Simulation summary

r2SCAN on HSE06 geometries predicts that a Be–S defect pair (Be_{Al}–S_{N}) in AlN (aluminium nitride) (charge +1, spin 1/2, about Cs symmetry, nucleus: Al with 4 N at 1.87 to 1.90 Å, 1.9 Å from the atom with the most spin, mean of 2 alike) has an aluminum-27 nuclear quadrupole coupling eQV_zz/h of 4.65 MHz and a ∫(ρ↑ − ρ↓) dV over the atom's Voronoi cell of -0.003 electrons.